Calculated properties

[PET-OMat-S (machine-learned potential)] tetragonal Pd₂YGe₂ (No. 129) (remark: without LO-TO splitting): maximum zone-center phonon frequency (no LO-TO splitting) = 245 1/cm
[HSE06] Ga2AlB2As5 (R3m): theoretical Eg^dir = 0.839 eV
[MACE-MPA-0 (machine-learned potential)] tetragonal Hf₅N₄ (No. 87): average volume per atom = 13 Å³ per atom
[HSE06] monoclinic C₆H₈Cl₂N₂Pt (No. 13): CBM effective mass = 1.41 mₑ